DFT results

According to MACE-MPA-0 (machine-learned potential), Hg2Mg3ZnSe6 (No. 1) has a volume of 28 Å³ per atom.

At the GGA-PBE level, the (010) surface of Ti6CN5 (No. 12) (4.5 Å film) shows a work function of 3.2 eV.